Calculated properties

Calculations on titanium monosilicide (Cmmm) with LDA+SOC yield a mean density of states in a window of roughly ±0.2 eV centred on EF of 0.570 states/eV per atom.
With r²SCAN, we obtain for Ge₃Ni₄Si (Pm) ([001], [010] shear strain component = +2.4%) a mean density of states in a window of roughly ±0.2 eV centred on EF of 0.272 states/eV per atom, an energy relative to the unstrained structure of 2.119 meV atom⁻¹ and a shear stress component of 2.151 GPa.
With PBE, we obtain for PdPtSn₂ (P-3m1) a mean density of states in a window of roughly ±0.2 eV centred on EF of 0.437 states/eV per atom, a Fermi-surface average of vF of 8.513 10⁵ m/s, a G_VRH of 34.84 GPa, a Hill-averaged Young's modulus of 94.78 GPa, an elastic stiffness constant C11 of 142.0 GPa and an elastic stiffness constant C12 of 105.7 GPa.
With r²SCAN, we obtain for MoAl (Cmmm) a mean density of states in a window of roughly ±0.2 eV centred on EF of 0.514 states/eV per atom and a Fermi-surface average of vF of 6.572 10⁵ m/s.
With PBE, we obtain for MoN₂W (Pmm2) (-1.5% axial strain in the [100] direction) a mean density of states in a window of roughly ±0.2 eV centred on EF of 0.529 states/eV per atom, a Fermi-surface average of vF of 5.392 10⁵ m/s, an energy relative to the unstrained structure of 4.046 meV atom⁻¹ and an axial stress under uniaxial loading (tensile positive) of -8.369 GPa.
With revPBE, we obtain for CdNi₂Si (P6₃/mmc) a mean density of states in a window of roughly ±0.2 eV centred on EF of 0.487 states/eV per atom.
Calculations on MgBi2 (Cmcm) with r²SCAN (remark: doubtful) yield a mean density of states in a window of roughly ±0.2 eV centred on EF of 0.450 states/eV per atom.
Calculations on NbO₃Pb (Pm-3m) with LDA yield a mean density of states in a window of roughly ±0.2 eV centred on EF of 0.374 states/eV per atom.
With PBE, we obtain for C₃Ga₃In (P-6m2) a mean density of states in a window of roughly ±0.2 eV centred on EF of 0.282 states/eV per atom.
With LDA, we obtain for hexagonal molybdenum monophosphide (-2.4% axial strain in the [0001] direction) a mean density of states in a window of roughly ±0.2 eV centred on EF of 0.409 states/eV per atom, a Fermi-surface average of vF of 6.030 10⁵ m/s, an energy relative to the unstrained structure of 11.09 meV atom⁻¹ and an axial stress under uniaxial loading (tensile positive) of -10.48 GPa.
Calculations on VCoNiSi6 (I4mm) (+2% biaxial strain in the (001) plane) with revTPSS yield a mean density of states in a window of roughly ±0.2 eV centred on EF of 0.350 states/eV per atom.
Calculations on Mn₂STe (R-3m) with SCAN (remark: doubtful) yield a mean density of states in a window of roughly ±0.2 eV centred on EF of 0.087 states/eV per atom.
Calculations on LaNi3Pb2 (P6/mmm) (at 1.5 GPa) with PBEsol yield a mean density of states in a window of roughly ±0.2 eV centred on EF of 1.121 states/eV per atom.
Calculations on PtNiGeSi (Pm) with PBE yield a mean density of states in a window of roughly ±0.2 eV centred on EF of 0.362 states/eV per atom.
Calculations on copper iron diselenide (P-42m) with r²SCAN (remark: not the ground state) yield a mean density of states in a window of roughly ±0.2 eV centred on EF of 0.578 states/eV per atom, a spin polarisation near the Fermi level of -15.17 % and a maximum local spin moment of 3.154 Bohr magnetons.
Calculations on GePb (P6₃mc) with PBE yield a mean density of states in a window of roughly ±0.2 eV centred on EF of 0.179 states/eV per atom and a Fermi-surface average of vF of 3.959 10⁵ m/s.